formula	symmetry	system	functional	result
monoclinic V$_{2}$Ga$_{4}$O$_{9}$	#12	-	DFT-HSE06	theoretical bandgap 3.28 eV
geikielite (magnesium titanate)	-	substitutional rhodium on the titanium site	the study of a defect in HSE06 (with r²SCAN's lattice and size correction)	HSE06 donor charge transition level below the conduction band minimum 3.76 eV; E$_{A}$ − E$_{VBM}$ of the defect (HSE06) 2.29 eV; deepest defect level from the nearest band edge (HSE06) 2.29 eV
rhombohedral Cu$_{5}$Y$_{18}$NaSi$_{6}$S$_{42}$(02$\bar{2}$1) surface	#146	-	DFT-r2SCAN	surface formation energy 0.81 J m⁻²
AlSbSe3	Cmc21	-	r²SCAN+rVV10	theoretical density 4.65 g/cm3; energy above the convex hull of competing phases 32 meV per atom; E$_{coh}$ 3.54 eV atom⁻¹